Formula	Case	Theory	Remark	Shortest lattice parameter of the pseudocubic cell [angstrom]	bpc (apc ≤ bpc ≤ cpc) [angstrom]	max(apc, bpc, cpc) [angstrom]
tetragonal (P42/nmc) ZrO2 with Ce on 6.25% of the cation sites, with the dopants filling adjacent cation planes in turn, normal to the polar phase's b axis	stress-free, Zr30Ce2O64 cell	DFT (PBEsol)	-	5.090	5.091	5.192
Al-doped monoclinic HfO2 (P21/c) with Al on 6.25% of cation sites and charge-compensating vacancies on 1.56% of O sites	on a (001) polar-phase template at +2% epitaxial strain, in its own energetically favored orientation, one Hf30Al2O63 quasirandom configuration	r2SCAN+rVV10	not checked against measurements	5.098	5.100	5.327